HSE06 ΔSCF on r2SCAN+rVV10 geometries predicts that an O atom (in a molecule with no bond to the surface; bonded to S; accepting 2 H bonds from O) of intact adsorbed MeSO3H on (101)-oriented α-cristobalite SiO2 with a single-silanol surface concentration of 4.9 × 10¹⁴ cm⁻² (coverage = 0.61/nm2) (remark: not checked against measurements) has a core-level O 1s binding-energy shift (relative to O bonded to S in gaseous MeSO3H, 1.43 Å from its heavy neighbour) of -0.52 eV. r2SCAN ΔSCF predicts that an O atom (of a hydroxyl; neighbours Ga at 1.91 Å (which has 5 O), Zn at 1.94 Å (4 O); H at 0.975 Å; 0.97 Å from the defect) at interstitial H (charge +1; as a hydroxyl; nearest metals Zn at 2.3 Å, Ga at 2.4 Å, Ga at 2.9 Å, Zn at 3.0 Å and Ga at 3.1 Å) in amorphous Ga-Zn oxide (Ga:Zn = 2:1) (remark: a learned potential made the glass; includes a lasting rearrangement of the glass; without the cell's charged background, about 0.2 eV higher per unit of positive charge) has an O 1s core-level shift (CLS) from the mean O binding energy in the pristine film of 1.20 eV. PBEsol ΔSCF on r2SCAN+rVV10 geometries predicts that a surface O atom (bonded to H and 2 La, and to Al of the adsorbate; donating an H bond to O; 0.1 Å above the adsorbate-free surface's top heavy atom) beside the adsorbed product of the step O-AlMe2* + H2O → O-AlMe(OH)* + CH4 (earlier: AlMe3 monomer binds at O-H and loses Me as CH4) on hydroxylated (0001) slab of hexagonal La2O3 (OH coverage: 10.0 nm⁻²) (coverage = 0.83/nm2) (remark: its lab check passed, but had no case like this; one of several forms of this termination; the surface is metastable, as it has a lower form; the substrate's O line converged slowly; the product may have lower forms; a little less sure, as it converged slowly) has an O 1s binding energy shift relative to the substrate peak of 2.92 eV. HSE06 ΔSCF on r2SCAN geometries gives an O atom (neighbours Zn at 1.91 Å (which has 4 O), In at 2.11 Å (5 O), In at 2.14 Å (5 O); 2.6 Å from the defect) at an O vacancy holding two H (charge 0; as two H on metals; the missing O was bonded to 4 Zn; nearest metals Zn at 1.7 Å, Zn at 2.0 Å, Zn at 2.1 Å, Zn at 2.6 Å and In at 3.1 Å) in amorphous In-Zn oxide (In:Zn = 1:5) (remark: not checked against measurements; a learned potential made the glass) an O 1s core-level shift (CLS) from the mean O binding energy in the pristine film of 0.18 eV. LAK ΔSCF on r2SCAN geometries gives an O atom (neighbours Ga at 1.82 Å (which has 4 O), Ga at 2.00 Å (4 O), In at 2.16 Å (6 O), In at 2.31 Å (6 O); 2.33 Å from the defect) at an O vacancy holding one H (charge +1; as H on metal; the missing O was bonded to 1 In and 2 Ga; nearest metals Ga at 1.9 Å, In at 2.2 Å, Ga at 2.4 Å, Ga at 2.9 Å and Ga at 3.5 Å) in amorphous oxide of In and Ga in the atomic ratio 1:1 (remark: not checked against measurements; a learned potential made the glass; without the cell's charged background, about 0.2 eV higher per unit of positive charge) an O 1s core-level shift (CLS) from the mean O binding energy in the pristine film of 0.69 eV. r2SCAN ΔSCF gives gallium on the magnesium site paired with lithium on the magnesium site in magnesium oxide (MgO) (charge 0, atom: O with 1 Ga at 1.99 Å, 4 Mg at 2.06 to 2.17 Å and 1 Li at 2.19 Å, 2.0 Å from the defect) (remark: such values missed their lab check) a binding-energy shift of the O 1s photoemission peak from its position in the defect-free material of 0.08 eV, an initial-state component of the oxygen 1s XPS chemical shift, referenced to the defect-free host of 0.30 eV and a final-state contribution to the O 1s core-level shift relative to the perfect crystal of -0.22 eV. r2SCAN ΔSCF on HSE06 geometries gives an O atom (bonded to 1 H at 0.99 Å, 1 Al at 1.79 Å and 1 Ga at 2.04 Å; bonded to the added H; 0.8 Å into the amorphous InGa3Zn2O8 from the interface) at interstitial H (charge +1; 1.6 Å into the amorphous InGa3Zn2O8 from the interface) in a stack of Al2O3 on InGa3Zn2O8 (both amorphous) (remark: atoms' shifts narrowly missed their lab check; one small model of the interface) a ΔBE (O 1s, same atom, with defect minus without) of 1.93 eV. PBEsol ΔSCF on r2SCAN+rVV10 geometries gives an O atom (in OH; bonded to H, and to Ge of the surface) of the adsorbed product of the step H2O → OH* + H* (H2O dissociates at a bond to H) on adsorbate-free Ge(100) with buckled Ge-Ge dimers in a p(2×2) arrangement (coverage = 0.78/nm2) (remark: not checked against measurements; the product may have lower forms) a XPS chemical shift of O 1s vs. O bonded to 2 H in H2O(g) of -3.84 eV.